Computed values

With DFT-PBEsol, we obtain for NbMnPb (space group P-62m) a D(E) averaged from about 0.2 eV below to about 0.2 eV above EF of 0.804 states/eV per atom, a spin polarization around the Fermi energy of -15.91 % and a maximum site-projected spin moment of 3.037 μB.